a mean-field microkinetic model on RPBE//rev-vdW-DF2 (worse than guessing on published processes) run on thermal ALD of TiSi2 on Si-terminated C49-TiSi2(021) (axes a < c < b) from TiCpCl3, then SiH3Cl, doses: 10 Pa for 2 s then 100 Pa for 10 s, with 5 s purges (remark: this model missed its lab check; the model has no sink for the precursor's carbon, so any that stays limits growth; saturation is unsure, as dense layers rebuild the surface; no growth of TiSi2; that may be false, as this functional puts deposition too far uphill) finished: net number of Si atoms deposited per unit area per cycle at 100 °C = 0.00 atoms/nm², net number of Ti atoms deposited per unit area per cycle at 100 °C = 0.00 atoms/nm², net number of Si atoms deposited per unit area per cycle at 200 °C = 0.00 atoms/nm², net number of Ti atoms deposited per unit area per cycle at 200 °C = 0.00 atoms/nm², net number of Si atoms deposited per unit area per cycle at 300 °C = 0.00 atoms/nm², net number of Ti atoms deposited per unit area per cycle at 300 °C = 0.00 atoms/nm²